DFT results

compound	theory	remark	result
gas-phase reaction BH2(NEt2) → BH + HNEt2	transition-state theory on ωB97M-V//PBE0-D3(BJ)	not checked against measurements; the saddle lies below the separated products; the program warned about an electronic state	base-10 logarithm of the high-pressure limiting rate constant (in s⁻¹) at 200 °C -37.6; base-10 logarithm of the high-pressure limiting rate constant (in s⁻¹) at 300 °C -27.9; base-10 logarithm of the high-pressure limiting rate constant (in s⁻¹) at 400 °C -21.1
gas-phase dissociative ionization e⁻ + GaEt2 → GaEt + C2H5⁺ + 2 e⁻	B2GP-PLYP-D3(BJ)//ωB97X-D3(BJ)	not checked against measurements	thermochemical threshold at 0 K 9.32 eV